Computed values

Task: estimate the transition-state theory on rev-vdW-DF2//r2SCAN+rVV10 result for MoCl5 adsorbed on a full inhibitor layer of hexafluoroacetylacetone (enol) (bound by Hhfac + NH2* → C5HO2F6* + NH3; 1.7 per nm²), less one molecule per cell, on amorphous Si3N4 with 4.3 NH2 and 4.3 NH per nm² (1.16 nm² cell, gas at 10 Pa) (remark: not checked against measurements; one patch of a glass that a learned potential made; the slab has a lower form; with estimated vibrations).
Answer: log10(equilibrium coverage) of the molecularly adsorbed species at 400 °C, as a fraction of sites and with reactions neglected -5.8